DFT results

With BLYP, we obtain for a (110) slab of orthorhombic tridymite (SiO$_{2}$) (space group C222$_{1}$) (slab thickness = 13.2 Å) an ionization potential of 6.3 eV. Experimentally, SiO2 (amorphous) has an ionisation energy of 9.4 eV.